Calculated properties

We ran r2SCAN on GaPt$_{4}$Ca$_{2}$Si$_{3}$ (P-4m2, tetragonal) and found that its Ca-site V$_{zz}$ is 1.35 ×10²¹ V/m², its Ca quadrupolar asymmetry parameter η$_{Q}$ is 0.10, its modulus of the calcium nuclear quadrupole coupling e²Qq/h is 1.33 MHz, its highest-frequency Ca NQR line is 0.285 MHz, its Ga-site V$_{zz}$ is -3.26 ×10²¹ V/m² and its Ga quadrupolar asymmetry parameter η$_{Q}$ is 0.00.

When Mg2FeIr5Si2 (P4/mbm) is calculated with r2SCAN, the Mg-site V$_{zz}$ is 0.85 ×10²¹ V/m², the Mg quadrupolar asymmetry parameter η$_{Q}$ is 0.76, the modulus of the magnesium nuclear quadrupole coupling e²Qq/h is 4.07 MHz, the highest-frequency Mg NQR line is 1.12 MHz, the Fe-site V$_{zz}$ is -2.01 ×10²¹ V/m² and the Fe quadrupolar asymmetry parameter η$_{Q}$ is 0.00.

We ran r²SCAN+U on Ba2Nd2Fe4O11 (Cmmm) and found that its Ba-site V$_{zz}$ is 7.47 ×10²¹ V/m², its Ba quadrupolar asymmetry parameter η$_{Q}$ is 0.83, its modulus of the barium nuclear quadrupole coupling e²Qq/h is 42.6 MHz and its highest-frequency Ba NQR line is 23.6 MHz.

When C$_{28}$H$_{32}$NiP$_{2}$S$_{2}$ (P-1, triclinic) is calculated with r²SCAN+rVV10, the S-site V$_{zz}$ is 18.2 ×10²¹ V/m², the S quadrupolar asymmetry parameter η$_{Q}$ is 0.75, the modulus of the sulfur nuclear quadrupole coupling e²Qq/h is 30.5 MHz and the highest-frequency S NQR line is 16.6 MHz.

We ran r²SCAN+rVV10 on ZnRbSbTe$_{3}$ (Cmcm, orthorhombic) and found that its Rb-site V$_{zz}$ is 1.20 ×10²¹ V/m², its Rb quadrupolar asymmetry parameter η$_{Q}$ is 0.07, its modulus of the rubidium nuclear quadrupole coupling e²Qq/h is 3.88 MHz, its highest-frequency Rb NQR line is 1.94 MHz, its Zn-site V$_{zz}$ is -2.39 ×10²¹ V/m² and its Zn quadrupolar asymmetry parameter η$_{Q}$ is 0.43.

We ran r²SCAN+rVV10 on C$_{17}$H$_{15}$ClO (P-1, triclinic) and found that its O-site V$_{zz}$ is -17.3 ×10²¹ V/m², its O quadrupolar asymmetry parameter η$_{Q}$ is 0.13, its modulus of the oxygen nuclear quadrupole coupling e²Qq/h is 10.7 MHz, its highest-frequency O NQR line is 3.20 MHz, its Cl-site V$_{zz}$ is 33.9 ×10²¹ V/m² and its Cl quadrupolar asymmetry parameter η$_{Q}$ is 0.13.

When Ga$_{2}$ZnNi$_{2}$ (P4/mbm, tetragonal) is calculated with r2SCAN, the Ni-site V$_{zz}$ is 0.92 ×10²¹ V/m², the Ni quadrupolar asymmetry parameter η$_{Q}$ is 0.25, the modulus of the nickel nuclear quadrupole coupling e²Qq/h is 3.61 MHz, the highest-frequency Ni NQR line is 1.82 MHz, the Zn-site V$_{zz}$ is 8.44 ×10²¹ V/m² and the Zn quadrupolar asymmetry parameter η$_{Q}$ is 0.00.

When Ga$_{4}$Cu$_{2}$Mg$_{3}$ (C2/m, monoclinic) is calculated with r2SCAN, the Cu-site V$_{zz}$ is 3.75 ×10²¹ V/m², the Cu quadrupolar asymmetry parameter η$_{Q}$ is 0.14, the modulus of the copper nuclear quadrupole coupling e²Qq/h is 20.0 MHz and the highest-frequency Cu NQR line is 10.0 MHz.

When TaFr$_{2}$Br$_{6}$ (Fm-3m, cubic) is calculated with r²SCAN+rVV10, the Br-site V$_{zz}$ is 18.1 ×10²¹ V/m², the Br quadrupolar asymmetry parameter η$_{Q}$ is 0.31, the modulus of the bromine nuclear quadrupole coupling e²Qq/h is 135 MHz and the highest-frequency Br NQR line is 68.7 MHz.

We ran r2SCAN on ZnNa$_{2}$KF$_{5}$ (Immm, orthorhombic) and found that its K-site V$_{zz}$ is 1.71 ×10²¹ V/m², its K quadrupolar asymmetry parameter η$_{Q}$ is 0.39, its modulus of the potassium nuclear quadrupole coupling e²Qq/h is 2.49 MHz, its highest-frequency K NQR line is 1.28 MHz, its Na-site V$_{zz}$ is 0.89 ×10²¹ V/m² and its Na quadrupolar asymmetry parameter η$_{Q}$ is 0.81.

We ran r2SCAN on SnPdNb$_{2}$ (P2$_{1}$/m, monoclinic) and found that its Pd-site V$_{zz}$ is 4.80 ×10²¹ V/m², its Pd quadrupolar asymmetry parameter η$_{Q}$ is 0.86, its modulus of the palladium nuclear quadrupole coupling e²Qq/h is 76.6 MHz, its highest-frequency Pd NQR line is 20.7 MHz, its Sn-site V$_{zz}$ is -13.6 ×10²¹ V/m² and its Sn quadrupolar asymmetry parameter η$_{Q}$ is 0.52.

We ran r²SCAN+U on UTl$_{2}$I$_{2}$Br$_{4}$ (C2/m, monoclinic) and found that its Tl-site V$_{zz}$ is -4.92 ×10²¹ V/m², its Tl quadrupolar asymmetry parameter η$_{Q}$ is 0.48, its I-site V$_{zz}$ is 9.13 ×10²¹ V/m², its I quadrupolar asymmetry parameter η$_{Q}$ is 0.22, its modulus of the iodine nuclear quadrupole coupling e²Qq/h is 152 MHz and its highest-frequency I NQR line is 45.1 MHz.